Computed values

We ran r²SCAN on a neutral C interstitial in Hf2TiC3 (space group P-3m1) (24-atom cell) and found that its largest displacement of a host atom is 0.393 Å.
When the (11-20) surface plane of trigonal Cd2PI (space group No. 156) (8.7 Å thick) is calculated with PET-OMAD-S+D3(BJ) (machine-learned potential), the γ_surf is 0.45 J/m^2.
When the (1 0 0) surface plane of monoclinic magnesium metasilicate (space group No. 12) (20.7 Å thick) is calculated with LDA, the valence band maximum below the vacuum level is 6.86 eV.
We ran PBEsol on a substitutional Pb impurity at the Bi site (site 1 of 2) in rhombohedral Bi2FeAlO6 (space group No. 146) (1/8 substitution) and found that its total magnetization of the cell is 19 Bohr magnetons and its largest atomic spin magnetic moment is 3.935 Bohr magnetons.
We ran PBE on a substitutional Sb impurity at the Pb site (site 3 of 4) in rhombohedral Pb4SnS4Se (space group No. 160) (doped with 25% antimony) and found that its lattice parameter along the a axis is 4.210 Å, its unit-cell parameter c is 52.36 Å, its doped-site bond distance d_avg, averaged over the 6 nearest neighbours is 2.889 Å and its change in cell volume per atom is -1.679 %.
When orthorhombic Ti2VMoN2 (space group No. 44) is calculated with PET-OMAD-S (machine-learned potential), the volume is 11.6 Å3/atom.
We ran PBEsol on a (111) film of Pt3Zn (about 9 Å thick, with Li for the outermost Zn) and found that its density of states within about 0.2 eV of the Fermi energy is 0.961 states/eV per atom.
When monoclinic GeSi2C2Sn (space group No. 8) is calculated with PBE, the formation energy per atom is 0.36 eV per atom.